Calculated properties

hybrid DFT (HSE06) gives a F-for-O substitution adjacent to a vacant Al site (FO–VAl) in rhombohedral lanthanum aluminate [R-3c, no. 167] (remark: a level of F_O–v_Al may be missing) a complex binding energy (Fermi level in the middle of the gap, energy released on pairing) of 1.16 eV and a complex binding energy (Fermi level at the conduction band minimum, energy released on pairing) of 1.16 eV.
hybrid DFT (HSE06) gives an Y-for-Ge substitution adjacent to an Y-for-Ge substitution (YGe–YGe) in α-quartz germanium dioxide (remark: Y_Ge can rearrange into a lower defect) a complex binding energy (Y_Ge^{0} + Y_Ge^{0} → (Y_Ge–Y_Ge)^{0}, energy released on pairing) of 2.70 eV.
hybrid DFT (HSE06) predicts that a Ga-for-Zr substitution adjacent to a Ga-for-Zr substitution (GaZr–GaZr) in baddeleyite (zirconia) has a complex binding energy (Ga_Zr^{-} + Ga_Zr^{-} → (Ga_Zr–Ga_Zr)^{2-}, energy released on pairing) of 0.04 eV.